DFT results

MoOF4···SiH(OSiH3)3 pre-reactive complex leading to Mo(Si(OSiH3)3)(OH)F4 in the gas phase, singlet; second reactant: a molecular model of a hydride; surface modeled: silica by ωB97X-D3(BJ) -> H–Si distance (bond broken in the reaction) 1.46 Å, Mayer bond order for the hydrogen–silicon bond that undergoes cleavage in the reaction 0.99, r_Mo–Si (bond formed during the reaction) 3.52 Å, Mo-Si Mayer bond order (bond formed by the reaction) 0.00, r_H–O (bond formed during the reaction) 4.78 Å, H-O Mayer bond order (bond formed by the reaction) 0.00
gas-phase addition reaction of MoO2Cl2 with SiH4 giving MoO(SiH3)(OH)Cl2 by ωB97X-D3(BJ) -> H···Si separation in the product after cleavage of this bond 4.52 Å, Mayer bond order of the broken H-Si bond in the product 0.00, r(Mo–Si) for the bond formed in the product 2.56 Å, Mayer bond order of the new Mo-Si bond in the product 0.87, r(H–O) for the bond formed in the product 0.97 Å, Mayer bond order of the new H-O bond in the product 0.94
reactant complex of the gas-phase reaction Mo(cyclo[CH2CHCHCHCHCHCH])(CO)2 + SiH(OSiH3)3 → MoH(cyclo[CH2CHCHCHCHCHCH])(Si(OSiH3)3)(CO)2, singlet; second reactant: a molecular model of a hydride; surface modeled: silica by ωB97X-D3(BJ) -> H–Si distance (bond broken in the reaction) 1.46 Å, Mayer bond order for the hydrogen–silicon bond that undergoes cleavage in the reaction 0.98, r_Mo–H (bond formed during the reaction) 3.31 Å, Mo-H Mayer bond order (bond formed by the reaction) 0.00, r_Mo–Si (bond formed during the reaction) 3.28 Å, Mo-Si Mayer bond order (bond formed by the reaction) 0.03
the transition state of the gas-phase addition MoO2F2 + SiH4 → Mo(SiH3O)(OH)F2, singlet path by ωB97X-D3(BJ) -> interatomic distance R(H-Si) of the cleaving bond 1.77 Å, MBO(H–Si) for the breaking bond 0.45, forming H–O bond length 1.27 Å, MBO of the forming H–O bond 0.42, forming Si–O bond length 1.99 Å, MBO of the forming Si–O bond 0.56